Simulation summary

When adsorbed N atom on amorphous SiO2 (4.1 OH/nm²) (adsorbate loading of 0.69 per nm²) is calculated with rev-vdW-DF2//r2SCAN+rVV10 (remark: the same calculation in r2SCAN+rVV10 missed its lab check; one small patch, and a learned potential made the glass; the surface is metastable, as it has a lower form; a bond of the surface opens), the adsorption energy (negative if bound) is -1.55 eV and the adsorption energy (against half a free N2 molecule) is 3.61 eV.
When N2H4 adsorbed on bare α-Al2O3(0001) (coverage 0.73 per nm², intact) is calculated with r2SCAN+rVV10, the adsorption energy (negative if bound) is -2.04 eV.
When BH2OC(CH3)(CHC(CH3)(O)) adsorbed on Ru(10-15) is calculated with rev-vdW-DF2 (remark: this method missed its lab check), the adsorption energy (negative if bound) is -3.12 eV and the formation energy (against BH3(g), H2O(g), CH4(g) and H2(g)) is 0.43 eV.
We ran ωB97M-V//r2SCAN+rVV10 on NH2 adsorbed on H-terminated Si(100)-(2×1) with one H per dimer atom (molecular adsorption, coverage 0.85 nm⁻²) (remark: not checked against measurements; at best metastable, as a reacted form is lower in r2SCAN+rVV10; a bond of the surface opens) and found that its adsorption energy (negative if bound) is -1.76 eV.